Calculated properties

formula	case	method	remark	isotropic ¹¹⁹Sn hyperfine coupling constant A_iso [MHz]	A_dip(¹¹⁹Sn) (A∥ = A_iso + 2A_dip) [MHz]
cassiterite (SnO2)	Si replacing Sn, charge +1, spin 1/2, about C2v symmetry, nucleus: Sn with 6 O at 2.03 to 2.24 Å, 2.24 Å from the atom with the most spin, mean of 2 alike	r2SCAN on HSE06 geometries	the isotropic part lacks core polarization	111	5.89